Calculated properties

- amorphous form of InGaZnO4, O atom (neighbours Ga at 1.93 Å (which has 5 O), Zn at 1.93 Å (5 O), Zn at 1.96 Å (3 O), In at 2.54 Å (6 O); 2.88 Å from the defect) at interstitial H (charge -1; as H on metal; nearest metals Zn at 1.6 Å, Zn at 1.7 Å, In at 3.2 Å, In at 3.2 Å and Ga at 3.3 Å): LAK ΔSCF on r2SCAN geometries (remark: not checked against measurements; a learned potential made the glass; usually not the lowest form at this charge; without the cell's charged background, about 0.2 eV higher per unit of positive charge) ΔBE(O 1s) relative to the O mean in the defect-free film -0.34 eV